Computed values

Task: estimate the HSE06+D3(BJ) result for a 2D form of LiCuBr2 (-0.5% uniaxial strain in its plane, at right angles to a shortest lattice vector).
Answer: theoretical minimum direct band gap 4.058 eV

Q: What does DFT-r2SCAN give for tetragonal LaNbC2 in #123 (on the lattice of ScNbC2)?
A: The DOS within ~0.2 eV of EF is 0.250 states/eV per atom and the average band velocity magnitude at EF is 5.414 10⁵ m/s.

Q: What does DFT-PBE give for tetragonal Pb2ZrTiO6 in #123?
A: The reciprocal of the direction-averaged inverse hole effective mass is 0.405 m_e.

Q: What does optB88-vdW give for tetragonal Ca3Ti2SnO9 in #123?
A: The average volume per atom is 12.3 Å3/atom.

Task: estimate the DFT-PBEsol result for CuIn in P3m1.
Answer: average volume per atom 17.9 Å3/atom

Task: estimate the DFT-PBEsol result for tetragonal IrCoAl2 in #123.
Answer: net magnetic moment μ 0.05 μB per atom

Task: estimate the DFT (LDA) result for hexagonal La5Pb3Br in #193 (on the lattice of La5Pb3Cl).
Answer: DOS within ~0.4 eV of EF 0.811 states/eV per atom

Task: estimate the DFT-PBE result for a sheet of HfSnSeS3 (-1% uniaxial strain along a shortest lattice vector).
Answer: work function 6.34 eV